r2SCAN with HSE06 band edges run on ordered Mg0.4Zn0.6Se0.2S0.8 [I-4m2, No. 119], F replacing Se, at the allowed chemical potentials that minimize its formation energy finished: defect formation energy E^f for a mid-gap Fermi level = 1.12 eV
r2SCAN meta-GGA run on Sr2IrSi3 [Fmmm], (010) surface, ending in half a plane of Sr over IrSi3 finished: out-of-plane displacement of outer strontium atoms (positive away from the slab centre) = -0.33 Å
r2SCAN meta-GGA run on Ir5FeMg2B2 [P4/mbm, No. 127], (100) facet, top layer Mg, then Ir finished: electron work function = 4.55 eV
r2SCAN with HSE06 band edges run on Bi6HfO8(PO4)2 [C2], interstitial Hf (remark: further charges may be stable) finished: E_ZPL (hole capture, initial charge +3) = 2.08 eV, Franck-Condon shift d_FC for capture of a hole by a center of charge +3 = 1.26 eV, mean phonon energy of the q → q + 1 hole-capture transition with q = +3 = 32 meV, lower bound on the electron–phonon coupling strength (Huang–Rhys S) for hole capture at defect charge +3 = 38.8, classical barrier for nonradiative hole capture in charge state +3 = 0.13 eV, emission peak energy for radiative hole capture in charge state +3 = 0.82 eV